When the reaction Si-H + H2O → Si-OH + H2 of one molecule with one Si-H bond in amorphous SiCN:H dielectric whose H atomic fraction is 39% (represented by Si$_{36}$N$_{22}$C$_{28}$H$_{54}$) (single site chosen for low TS energy, bond length: 1.5 Å, attacked Si coordination: 1 H + 1 N + 2 C, leaving H coordination: 1 Si) is calculated with r2SCAN+rVV10 (remark: not checked against measurements; the glass is a bond-switching model), the energy of the molecule beside the bond before it reacts (relative to the free gas and the empty glass) is -0.47 eV. When the reaction Si-CH3 + HF → Si-F + CH4 of one molecule with one Si-CH3 bond in porous OSG (SiCOH) network of composition Si$_{27}$C$_{18}$O$_{45}$H$_{54}$ with three Si atoms for every two methyl groups (at one 1.84 Å bond picked for a low transition state, with the attacked Si bonded to O at 1.62, O at 1.62, O at 1.63 and C at 1.84 Å, and the leaving C to H at 1.09, H at 1.09, H at 1.10 and Si at 1.84 Å at angles of 110°, 111° and 111° to the bond) is calculated with PBE0-D3(BJ) on r2SCAN+rVV10 geometries (remark: not checked against measurements; the glass is a bond-switching model), the energy of the molecule beside the bond before it reacts (relative to the free gas and the empty glass) is -0.41 eV.